Within EAM (force field), a (11-20)-oriented Co2 Fe1 Ni1 surface [R3m, No. 160] (3.7 Å thick) is found to have a surface energy γ of 2.12 J/m2. a (100)-oriented Al1 Cu1 Nb1 surface [I4mm, No. 107] (7.2 Å thick) was studied in MACE-MPA-0 (machine-learned potential), where its surface energy γ equals 1.90 J/m2. Within HSE06, a (11-20)-oriented Mo2 Ni1 Ru3 surface [P3m1, No. 156] (5.4 Å thick) (remark: doubtful: it includes the strain energy of another functional's geometry) is found to have a surface energy γ of 2.84 J/m2. The (100) surface of LaSc2Al2 [P4/mbm] (17.0 Å film) was studied in r²SCAN, where its surface energy γ equals 1.40 J/m2. a (010)-oriented Mn3 Na1 O6 surface [C2/m, No. 12] (4.2 Å thick) was studied in r²SCAN, where its surface energy γ equals 1.35 J/m2. a (010)-oriented Ag2 Ge1 In2 O6 surface [C2/m, No. 12] (9.5 Å thick) was studied in HSE06, where its surface energy γ equals 1.00 J/m2. a (110)-oriented Co1 Mn1 O4 surface [Imma, No. 74] (4.0 Å thick) was studied in MACE-MPA-0 (machine-learned potential), where its surface energy γ equals 0.82 J/m2. a (010)-oriented Mg5 Rh6 Te1 surface [Cmmm, No. 65] (6.6 Å thick) was studied in PBEsol, where its surface energy γ equals 1.77 J/m2. Within r²SCAN, a (100)-oriented Ba1 Ni1 Si1 surface [P4/nmm, No. 129] (4.0 Å thick) is found to have a surface energy γ of 0.83 J/m2. a (0001)-oriented Fe7 Ni2 surface [P-3m1, No. 164] (21.9 Å thick) was studied in EAM (force field), where its surface energy γ equals 2.05 J/m2. a (100)-oriented Fe1 Zr3 surface [Cmcm, No. 63] (8.1 Å thick) was studied in MACE-MPA-0 (machine-learned potential), where its surface energy γ equals 1.83 J/m2. a (001)-oriented C3 Fe1 La3 surface [Cmcm, No. 63] (10.9 Å thick) was studied in PBEsol, where its surface energy γ equals 0.98 J/m2. Within PBEsol, a (100)-oriented Ca1 Fe1 Ni1 Si2 surface [I-4m2, No. 119] (5.8 Å thick) is found to have a surface energy γ of 1.86 J/m2. Within PET-OMAD-S (machine-learned potential), a (10-10)-oriented Al3 Au2 Hf3 Ir1 surface [P-62m, No. 189] (11.6 Å thick) is found to have a surface energy γ of 1.94 J/m2. The (100) surface of LaCoAl [P21/c] (9.4 Å film) was studied in SCAN+rVV10 (remark: doubtful: it includes the strain energy of another functional's geometry), where its surface energy γ equals 1.11 J/m2. a (10-10)-oriented O6 Ti2 W1 surface [P-31m, No. 162] (4.3 Å thick) was studied in PBEsol (remark: doubtful), where its surface energy γ equals 1.58 J/m2. Within EAM (force field), a (001)-oriented Ta3 W4 surface [I4/mmm, No. 139] (11.3 Å thick) is found to have a surface energy γ of 2.40 J/m2. Within HSE06, the (010) surface of Ta4Pd [Fmmm] (9.0 Å film) (remark: doubtful: it includes the strain energy of another functional's geometry) is found to have a surface energy γ of 2.43 J/m2. Within EAM (force field), the (101) surface of Co2Pt2Ni3 [I4/mmm] (7.8 Å film) is found to have a surface energy γ of 2.29 J/m2. a (11-20)-oriented Co1 Fe1 Pt1 surface [P-6m2, No. 187] (4.1 Å thick) was studied in PBEsol, where its surface energy γ equals 2.17 J/m2. Within PBEsol, a (100)-oriented Mg2 S2 Se1 Zn1 surface [Cmc2_1, No. 36] (11.9 Å thick) is found to have a surface energy γ of 0.58 J/m2. a (11-20)-oriented Be2 Hf1 surface [P6/mmm, No. 191] (7.5 Å thick) was studied in PET-OMAD-S (machine-learned potential), where its surface energy γ equals 2.42 J/m2. Within MACE-MPA-0 (machine-learned potential), the (010) surface of Na2Cu2ZrS4 [C2/m] (5.5 Å film) is found to have a surface energy γ of 0.66 J/m2. a (010)-oriented Fr2 I5 Na3 surface [C2/m, No. 12] (4.9 Å thick) was studied in r²SCAN, where its surface energy γ equals 0.13 J/m2.